Computed values

formula  system  theory  remark  magnetization inside the outgoing fragment's atomic spheres at 310.56 fs [Bohr magnetons]  magnetization inside the outgoing fragment's atomic spheres at 391.56 fs [Bohr magnetons]
reconstruction of clean monoclinic HfO2(001) in which 2 F were then put in place of O at 8.5 per nm²  recoil ejection of HfF from the surface, kick along the outward normal to the group HfF as a whole, which has 1 Hf-O and 5 Hf-F bonds to the surface and whose Hf lies 1.57 Å below the highest atom, 1.06 nm² cell at 0 K, one trajectory after a recoil of 6.349 eV, the departing fragment being the kicked atoms with any ligands that hung on them, less any that have broken away  r²SCAN molecular dynamics  may be off, as the trajectory didn't conserve energy well  0.00  0.00